{"compound": "ordered Sn0.5Ge0.5Te", "system": "atomically thin sheet, biaxial in-plane strain ε = +1%", "method": "PBEsol", "remark": "doubtful", "electron affinity (EA) [eV]": 3.30}
{"compound": "Bi2Te3", "system": "atomically thin sheet, biaxial in-plane strain ε = +2.25%", "method": "r²SCAN", "electron affinity (EA) [eV]": 4.73}
{"compound": "WTe2", "system": "sheet", "method": "LDA", "electron affinity (EA) [eV]": 3.76}
{"compound": "NbSeSCl2", "system": "sheet, on the lattice of NbSeSBr2", "method": "PBEsol", "electron affinity (EA) [eV]": 3.86}
{"compound": "BiSbTe3", "system": "atomically thin sheet", "method": "PBE", "electron affinity (EA) [eV]": 4.44}
{"compound": "SnGePCl", "system": "atomically thin sheet, biaxial in-plane strain ε = +1.5%", "method": "HSE03", "electron affinity (EA) [eV]": 4.26}
{"compound": "SnBiSbTe4", "system": "atomically thin sheet", "method": "PBE+D3(BJ)", "electron affinity (EA) [eV]": 4.18}
{"compound": "P2O3", "system": "sheet", "method": "r²SCAN", "electron affinity (EA) [eV]": 2.20}
{"compound": "PbCl2", "system": "sheet", "method": "r²SCAN", "electron affinity (EA) [eV]": 4.10}
{"compound": "ScSbSeTe2", "system": "atomically thin sheet, uniaxial strain of -0.5% parallel to the shortest primitive vector", "method": "RPBE", "remark": "doubtful", "electron affinity (EA) [eV]": 4.67}
{"compound": "PbO", "system": "atomically thin sheet, biaxial in-plane strain ε = +1%", "method": "HSE06@PBE", "electron affinity (EA) [eV]": 1.89}
{"compound": "GeO", "system": "sheet", "method": "HSE06@PBE", "electron affinity (EA) [eV]": 2.62}
{"compound": "PtTe2", "system": "atomically thin sheet", "method": "HSEsol", "electron affinity (EA) [eV]": 4.13}
{"compound": "W2SSe3", "system": "sheet, +1.6% uniaxial strain in its plane, at right angles to a shortest lattice vector", "method": "HSE06@PBE", "remark": "doubtful", "electron affinity (EA) [eV]": 3.61}
{"compound": "GeSSe", "system": "atomically thin sheet, same cell size and shape as SnSSe", "method": "PBE+SOC", "electron affinity (EA) [eV]": 5.89}
{"compound": "CdCl2", "system": "atomically thin sheet, biaxial in-plane strain ε = +1%", "method": "vdW-DF2", "electron affinity (EA) [eV]": 4.93}
{"compound": "ordered Hg0.5Zn0.5Cl2", "system": "atomically thin sheet, uniaxial ΔL/L_0 = +3% along the in-plane direction orthogonal to a shortest lattice vector", "method": "HSE06@PBE", "electron affinity (EA) [eV]": 4.63}
{"compound": "WS2", "system": "atomically thin sheet", "method": "r²SCAN", "electron affinity (EA) [eV]": 3.98}
{"compound": "Hf3Se5Te", "system": "atomically thin sheet, uniaxially strained by +1.6% along a shortest lattice vector, transverse dimensions unchanged", "method": "PBE", "electron affinity (EA) [eV]": 4.86}
{"compound": "GeSe", "system": "atomically thin sheet, biaxial in-plane strain ε = +3.2%", "method": "HSE06@PBE", "electron affinity (EA) [eV]": 3.40}
{"compound": "Sb2S3", "system": "atomically thin sheet, uniaxial strain of -0.8% parallel to the shortest primitive vector", "method": "PBE", "electron affinity (EA) [eV]": 5.16}
{"compound": "SnZnS2", "system": "atomically thin sheet", "method": "PBE", "remark": "doubtful", "electron affinity (EA) [eV]": 4.33}
{"compound": "RuPO3", "system": "atomically thin sheet", "method": "r²SCAN", "remark": "doubtful", "electron affinity (EA) [eV]": 4.92}
{"compound": "CrCl3", "system": "atomically thin sheet, biaxial in-plane strain ε = +2%", "method": "HSE06", "electron affinity (EA) [eV]": 4.44}
{"compound": "TiSnS4", "system": "atomically thin sheet, biaxial in-plane strain ε = +2%", "method": "SCAN", "electron affinity (EA) [eV]": 6.47}
{"compound": "AuCuO4F2", "system": "sheet", "method": "PBEsol", "electron affinity (EA) [eV]": 5.50}
{"compound": "GeSb2Se2Te2", "system": "atomically thin sheet, uniaxial ΔL/L_0 = -2% along the in-plane direction orthogonal to a shortest lattice vector", "method": "HSE06@PBE", "remark": "doubtful", "electron affinity (EA) [eV]": 3.81}
{"compound": "HfZrP2Br2", "system": "atomically thin sheet, same cell size and shape as HfZrP2Cl2", "method": "PBE", "remark": "doubtful", "electron affinity (EA) [eV]": 4.53}
{"compound": "HfPtS4", "system": "sheet, +1.5% biaxial strain in its plane", "method": "rSCAN", "electron affinity (EA) [eV]": 5.43}
{"compound": "ZrSnSSe3", "system": "atomically thin sheet", "method": "HSEsol", "remark": "doubtful: the step to a band edge, which was taken from another method's bands, may not hold here", "electron affinity (EA) [eV]": 6.18}
{"compound": "As2Se3", "system": "atomically thin sheet, in-plane uniaxial ε = +2.4%, ⊥ shortest lattice translation, other dimensions kept constant", "method": "PBE", "electron affinity (EA) [eV]": 4.57}
{"compound": "RuNiBr6", "system": "atomically thin sheet, same cell size and shape as RuNiCl6", "method": "PBEsol", "electron affinity (EA) [eV]": 5.33}